DFT results

FeAlBi2O6 (R3, #146); DFT-PBE; volume 12.3 Å³ per atom
NiCoIr10Mg4B4 (P4/m, #83); MACE-MPA-0 (machine-learned potential); volume 12.8 Å³ per atom
ordered Si0.5Ge0.5 (P-6m2, #187), -1.5% biaxial strain in the (10-10) plane, other dimensions held; GW (G0W0 from PBE); theoretical Eg 0.67 eV [experiment: Si0.5Ge0.5 (alloy, amorphous): optical gap = 1.45 eV (film, hydrogenated a-Si,Ge:H, about 50 at.% Ge, glow discharge, Tauc plot)]
WNbTa2C4 (R3m, #160), +4.5% shear strain between [1-100] and [11-20]; DFT-PBEsol; N(E) within ~0.2 eV of EF 0.347 states/eV per atom; ΔE vs. the undeformed cell 14.52 meV/atom; tangential stress 9.653 GPa
AlB3N2Sb2 (Pmm2, #25); rVV10; formation energy 0.19 eV atom⁻¹
CuGaTe2 (R3m); DFT-r2SCAN; volume 27.5 Å³ per atom
YAlN2 (P4/mmm); DFT-PBEsol; volume 11.9 Å³ per atom
ordered W0.5Mo0.5Te2 (P-6m2, #187); DFT-PBE (remark: doubtful); directionally averaged hole effective mass (harmonic mean) 0.544 m_0